r2SCAN+U predicts that CdCo3P8O24 [#5] has an average QTAIM atomic volume of Cd of 13.9 Å³, an average QTAIM atomic volume of Co of 9.2 Å³, an average QTAIM atomic volume of P of 2.8 Å³ and an average QTAIM atomic volume of O of 15.5 Å³.